At the DD-PBE0 on HSE06 geometries level, a silicon-on-arsenic substitution complexed with an arsenic vacancy defect in zinc blende GaAs (F$\bar{4}$3m) (charge -1, spin 1/2, about C1 symmetry, nucleus: Si with 4 Ga at 2.35 to 2.41 Å, part of the defect, 4.6 Å from the atom with the most spin) (remark: this charge is never the stable one) shows a spin-up minus spin-down electron count in the atom's Voronoi cell of 0.002 electrons.

At the PBEsol on HSE06 geometries level, interstitial Ag in wurtzite GaN (P63mc) (charge +2, spin 1/2, about Cs symmetry, nucleus: Ag with 5 N at 2.07 to 2.45 Å and 5 Ga at 2.35 to 2.57 Å, part of the defect, 2.07 Å from the atom with the most spin) shows a spin-up minus spin-down electron count in the atom's Voronoi cell of 0.116 electrons.

According to r²SCAN on HSE06 geometries, substitutional gold complexed with a vanadium interstitial in diamond cubic Si (Fd$\bar{3}$m) (charge +1, spin 1/2, about C2v symmetry, nucleus: Si with 3 Si at 2.33 to 2.36 Å and 1 Au at 2.40 Å, 4.65 Å from the atom with the most spin, mean of 2 alike) (remark: the ground state is unsure; may be spin-contaminated) has a spin-up minus spin-down electron count in the atom's Voronoi cell of -0.174 electrons.

According to DD-PBE0 on HSE06 geometries, a manganese-on-silicon substitution in 3C-SiC (F$\bar{4}$3m) (3C polytype, charge +1, spin 1, about Td symmetry, nucleus: Si with 4 C at 1.88 to 1.89 Å, 5.35 Å from the atom with the most spin, mean of 12 alike) (remark: may be spin-contaminated) has a spin-up minus spin-down electron count in the atom's Voronoi cell of 0.000 electrons.

According to DD-PBE0 on HSE06 geometries, a strontium-on-hafnium substitution complexed with a strontium-on-hafnium substitution in ordered Hf$_{0.5}$Zr$_{0.5}$O$_2$ (Pc) (polar orthorhombic phase, Hf and Zr in alternate (001) planes, charge -1, spin 1/2, about C1 symmetry, nucleus: Hf with 7 O at 2.03 to 2.22 Å, 2.11 Å from the atom with the most spin) (remark: this charge is never the stable one) has a spin-up minus spin-down electron count in the atom's Voronoi cell of -0.012 electrons.

According to r²SCAN on HSE06 geometries, Y on Zr's site next to interstitial H in monoclinic ZrO2 (P21/c) (charge -1, spin 1/2, about C1 symmetry, nucleus: Zr with 7 O at 2.14 to 2.26 Å and 1 H at 2.35 Å, with the most spin) (remark: this charge is never the stable one) has a spin-up minus spin-down electron count in the atom's Voronoi cell of 0.322 electrons.

According to DD-PBE0 on HSE06 geometries, Ge on La's site next to Ge on La's site in hexagonal La2O3 (P-3m1) (charge +1, spin 1/2, about C1 symmetry, nucleus: La with 7 O at 2.34 to 2.76 Å, 3.44 Å from the atom with the most spin, mean of 2 alike) (remark: this charge is never the stable one) has a spin-up minus spin-down electron count in the atom's Voronoi cell of 0.003 electrons.

According to DD-PBE0 on HSE06 geometries, a vanadium-on-indium substitution in bixbyite In$_2$O$_3$ (Ia$\bar{3}$) (charge 0, spin 1, on the In site with 6 O at a mean 2.19 Å, about C2 symmetry, nucleus: V with 6 O at 2.02 to 2.15 Å, part of the defect and with the most spin) has a spin-up minus spin-down electron count in the atom's Voronoi cell of 1.889 electrons.

At the DD-PBE0 on HSE06 geometries level, a fluorine-on-oxygen substitution complexed with a lanthanum-on-hafnium substitution in HfO$_2$ (Pca2$_1$) (charge +1, spin 1/2, on the O site with 3 Hf at a mean 2.10 Å, about C1 symmetry, nucleus: Hf with 7 O at 2.01 to 2.33 Å, 2.09 Å from the atom with the most spin) (remark: a lower, rearranged state exists; the electron may be partly the host's own) shows a spin-up minus spin-down electron count in the atom's Voronoi cell of -0.011 electrons.

At the HSE06 level, a vanadium interstitial in zinc blende Si$_{0.5}$Ge$_{0.5}$ (an ordered alloy, charge +1, spin 2, about Td symmetry, nucleus: Ge with 4 Si at 2.38 to 2.40 Å, 4.89 Å from the atom with the most spin, mean of 4 alike) (remark: the ground state is unsure; a mean over unlike nuclei or directions) shows a spin-up minus spin-down electron count in the atom's Voronoi cell of 0.010 electrons, a N$_s$↑ − N$_s$↓ in the atom's PAW sphere of 0.003 electrons and a d-orbital spin population in the atom's PAW sphere of 0.002 electrons.

At the DD-PBE0 on HSE06 geometries level, N on P's site next to O on P's site in zinc-blende GaP (F-43m) (charge 0, spin 1/2, about Cs symmetry, nucleus: P with 4 Ga at 2.35 to 2.38 Å, 5.51 Å from the atom with the most spin) shows a spin-up minus spin-down electron count in the atom's Voronoi cell of 0.014 electrons.

According to HSE06, a phosphorus-on-silicon substitution complexed with a zirconium vacancy defect in zircon (ZrSiO$_4$) (charge 0, spin 1/2, about C1 symmetry, nucleus: Si with 4 O at 1.60 to 1.70 Å, 1.7 Å from the atom with the most spin) (remark: this charge is never the stable one) has a spin-up minus spin-down electron count in the atom's Voronoi cell of -0.004 electrons, a N$_s$↑ − N$_s$↓ in the atom's PAW sphere of -0.004 electrons, an integrated p spin density inside the atomic PAW sphere of -0.009 electrons and a d-orbital spin population in the atom's PAW sphere of 0.003 electrons.

At the HSE06 level, an indium antisite on the phosphorus site in zinc blende InP (F$\bar{4}$3m) (charge +3, spin 1/2, about Cs symmetry, nucleus: In with 3 In at 2.87 to 3.06 Å and 2 P at 3.00 to 3.30 Å, part of the defect and with the most spin) (remark: this charge is never the stable one) shows a spin-up minus spin-down electron count in the atom's Voronoi cell of 0.273 electrons, a N$_s$↑ − N$_s$↓ in the atom's PAW sphere of -0.006 electrons, an integrated p spin density inside the atomic PAW sphere of 0.250 electrons and a d-orbital spin population in the atom's PAW sphere of 0.010 electrons.

At the DD-PBE0 on HSE06 geometries level, a phosphorus-on-silicon substitution complexed with a titanium-on-hafnium substitution in HfSiO$_4$ (I4$_1$/amd) (charge 0, spin 1/2, about C2v symmetry, nucleus: P with 4 O at 1.52 to 1.56 Å, part of the defect, 3.22 Å from the atom with the most spin) shows a spin-up minus spin-down electron count in the atom's Voronoi cell of 0.001 electrons.

At the HSE06 level, a bismuth-on-silicon substitution in sinoite (Si$_2$N$_2$O) (charge 0, spin 1/2, about C1 symmetry, nucleus: Bi with 1 O at 2.10 Å and 3 N at 2.10 to 2.12 Å, part of the defect, 2.1 Å from the atom with the most spin) shows a spin-up minus spin-down electron count in the atom's Voronoi cell of 0.220 electrons, a N$_s$↑ − N$_s$↓ in the atom's PAW sphere of 0.167 electrons, an integrated p spin density inside the atomic PAW sphere of -0.016 electrons and a d-orbital spin population in the atom's PAW sphere of 0.011 electrons.

According to r²SCAN on HSE06 geometries, S on C's site in C (Fd-3m) (charge -1, spin 1/2, about C2v symmetry, nucleus: C with 3 C at 1.44 to 1.54 Å and 1 S at 1.71 Å, 1.71 Å from the atom with the most spin, mean of 2 alike) (remark: probably depends on the cell's size) has a spin-up minus spin-down electron count in the atom's Voronoi cell of 0.024 electrons.

At the r²SCAN on HSE06 geometries level, an aluminum-on-silicon substitution complexed with an aluminum-on-silicon substitution in β-Si$_3$N$_4$ (charge -1, spin 1/2, about Cs symmetry, nucleus: Si with 4 N at 1.72 to 1.73 Å, 1.73 Å from the atom with the most spin) shows a spin-up minus spin-down electron count in the atom's Voronoi cell of 0.003 electrons.

At the DD-PBE0 on HSE06 geometries level, interstitial Ni in alpha-Al2O3 (R-3c) (charge +2, spin 1, about S6 symmetry, nucleus: Al with 6 O at 1.81 to 2.08 Å, 2.83 Å from the atom with the most spin, mean of 6 alike) shows a spin-up minus spin-down electron count in the atom's Voronoi cell of -0.001 electrons.

According to r²SCAN on HSE06 geometries, a tin-on-silicon substitution complexed with a copper interstitial in alpha-quartz SiO$_2$ (charge 0, spin 1/2, about C1 symmetry, nucleus: Si with 4 O at 1.59 to 1.62 Å, 3.21 Å from the atom with the most spin) (remark: this charge is never the stable one) has a spin-up minus spin-down electron count in the atom's Voronoi cell of 0.003 electrons.

At the PBEsol on HSE06 geometries level, an yttrium-on-aluminum substitution complexed with an yttrium-on-aluminum substitution in w-AlN (charge -1, spin 1/2, about Cs symmetry, nucleus: Y with 5 N at 2.15 to 3.03 Å, part of the defect and with the most spin, mean of 2 alike) shows a spin-up minus spin-down electron count in the atom's Voronoi cell of 0.189 electrons.

At the PBEsol on HSE06 geometries level, a palladium-on-titanium substitution in rutile TiO$_2$ (charge -2, spin 1, about D2h symmetry, nucleus: Ti with 6 O at 1.86 to 2.00 Å, 3.57 Å from the atom with the most spin, mean of 4 alike) shows a spin-up minus spin-down electron count in the atom's Voronoi cell of 0.043 electrons.

At the PBEsol on HSE06 geometries level, Co on Ge's site in diamond-cubic Ge (Fd-3m) (at the measured lattice, charge 0, spin 1/2, about C3v symmetry, nucleus: Ge with 1 Co at 2.38 Å and 3 Ge at 2.44 to 2.47 Å, 2.38 Å from the atom with the most spin, mean of 3 alike) (remark: another electronic state than HSE06's; may be spin-contaminated) shows a spin-up minus spin-down electron count in the atom's Voronoi cell of -0.009 electrons.

According to PBEsol on HSE06 geometries, a technetium-on-titanium substitution in antiferrodistortive SrTiO$_3$ (charge +2, spin 1/2, about C1 symmetry, nucleus: Ti with 6 O at 1.89 to 2.01 Å, 3.94 Å from the atom with the most spin) (remark: some of the distortion may be the host's own) has a spin-up minus spin-down electron count in the atom's Voronoi cell of 0.015 electrons.